Calculated properties

| Formula | Symmetry | Theory | Remark | Bulk modulus K [GPa] |
|---|---|---|---|---|
| B2 RhFe | Pm-3m | DFT-r2SCAN | doubtful | 215 |
| TaVCo2 | P21/m | MACE-MPA-0 (machine-learned potential) | - | 202 |
| Zr3Cu4SiGe | P-6 | PET-OMAD-S (machine-learned potential) | - | 135 |
| Ag2LiSbSe4 | I-42m | PET-OMAD-S+D3(BJ) (machine-learned potential) | - | 41 |